DFT results

According to AM05, cubic Sr6GeO8 (space group Fm-3m, cubic) (remark: doubtful: it includes the strain energy of another functional's geometry) has an enthalpy of formation of -2.49 eV atom⁻¹. According to r2SCAN+rVV10, hexagonal Al3NiTa2 (space group P6_3/mmc, hexagonal) has an enthalpy of formation of -0.53 eV atom⁻¹. According to SCAN, Mg5Pd (space group P4/mmm) has an enthalpy of formation of -0.28 eV atom⁻¹. At the MACE-MPA-0 (machine-learned potential) level, orthorhombic Fe2RuCuSr2Si4 (space group C222, orthorhombic) shows an enthalpy of formation of -0.41 eV atom⁻¹. At the PBEsol level, rhombohedral Au3Rb2CsP2 (space group R-3m, rhombohedral) shows an enthalpy of formation of -0.49 eV atom⁻¹. According to SCAN+rVV10, Hf2SiGeO8 (space group C222) has an enthalpy of formation of -3.04 eV atom⁻¹. According to r2SCAN, tetragonal Ga3RhCa (space group I4mm, tetragonal) has an enthalpy of formation of -0.59 eV atom⁻¹. At the PET-OMat-S (machine-learned potential) level, hexagonal InAg6Sb (space group P-6m2, hexagonal) shows an enthalpy of formation of -0.01 eV atom⁻¹. According to r2SCAN+rVV10, monoclinic TiCaF5 (space group C2/c, monoclinic) has an enthalpy of formation of -3.93 eV atom⁻¹. According to PBEsol, hexagonal AlPd2La (space group P6_3/mmc, hexagonal) has an enthalpy of formation of -0.86 eV atom⁻¹. At the SOGGA11 level, monoclinic AlGa2SbAs2 (space group Cm, monoclinic) shows an enthalpy of formation of -0.26 eV atom⁻¹. According to PET-OMAD-S (machine-learned potential), Rb4AuBr3 (space group Cmmm) has an enthalpy of formation of -1.38 eV atom⁻¹. According to r2SCAN+rVV10, orthorhombic Pd4Sr4SbAs3 (space group Imm2, orthorhombic) has an enthalpy of formation of -1.05 eV atom⁻¹. According to r2SCAN, SrBi2Ga2O7 (space group R32) has an enthalpy of formation of -1.91 eV atom⁻¹. At the BEEF-vdW level, monoclinic ZnCd3Te4 (space group Cm, monoclinic) shows an enthalpy of formation of -0.44 eV atom⁻¹. According to MS0, orthorhombic Y4AsP2Te (space group Cmmm, orthorhombic) has an enthalpy of formation of -1.67 eV atom⁻¹. At the vdW-DF-cx level, monoclinic Au4ScY (space group C2/m, monoclinic) shows an enthalpy of formation of -0.87 eV atom⁻¹. According to r2SCAN, monoclinic BiSnHf2Sb2 (space group Cm, monoclinic) has an enthalpy of formation of -0.30 eV atom⁻¹. According to r2SCAN+D3(BJ)-ATM, monoclinic Nb2GaLuO8 (space group Cm, monoclinic) (remark: doubtful: it includes the strain energy of another functional's geometry) has an enthalpy of formation of -2.92 eV atom⁻¹. At the r2SCAN level, tetragonal HfCs2Br4I2 (space group I4/mmm, tetragonal) shows an enthalpy of formation of -1.90 eV atom⁻¹. At the MS1 level, tetragonal Nb2TaSi2 (space group P4/mbm, tetragonal) shows an enthalpy of formation of -0.56 eV atom⁻¹. According to MS-PBEl, cubic AgLa2Si (space group Fm-3m, cubic) has an enthalpy of formation of -0.42 eV atom⁻¹. According to MACE-MPA-0 (machine-learned potential), orthorhombic SiO2 (space group Ibam, orthorhombic) has an enthalpy of formation of -2.97 eV atom⁻¹. Experimentally, SiO2 (α-quartz) has a formation enthalpy of -910.7 kJ/mol (298 K, assessed for consistency with phase equilibria). At the LDA level, monoclinic Al2InP2As (space group Cm, monoclinic) (remark: doubtful: it includes the strain energy of another functional's geometry) shows an enthalpy of formation of -0.44 eV atom⁻¹. At the PBEsol level, vacancy-ordered double perovskite HfCs2Cl6 shows an enthalpy of formation of -2.10 eV atom⁻¹. At the PET-MAD-S 1.6 (machine-learned potential) level, Cs2K2H3Br (space group Pmmm) shows an enthalpy of formation of -0.65 eV atom⁻¹. According to PBEsol, AgAuTe2 (space group C2/m) has an enthalpy of formation of -0.04 eV atom⁻¹. At the optB88-vdW level, AlB2-type TaB2 (remark: doubtful: it includes the strain energy of another functional's geometry) shows an enthalpy of formation of -0.63 eV atom⁻¹. In the lab, it shows a formation enthalpy of -209.3 kJ/mol, or -0.7231 eV/atom (hexagonal). At the r2SCAN+SOC level, tetragonal Sn3ZnRu4La2 (space group P-4m2, tetragonal) shows an enthalpy of formation of -0.33 eV atom⁻¹. According to r2SCAN+rVV10, monoclinic LaIn2BiTe6 (space group Cm, monoclinic) (remark: doubtful: it includes the strain energy of another functional's geometry) has an enthalpy of formation of -0.65 eV atom⁻¹. According to LDA, trigonal Ru3As2 (space group P-3m1, trigonal) (remark: doubtful: it includes the strain energy of another functional's geometry) has an enthalpy of formation of 0.06 eV atom⁻¹. At the LDA level, Mo4InGeC2 (space group P-6m2) shows an enthalpy of formation of -0.14 eV atom⁻¹.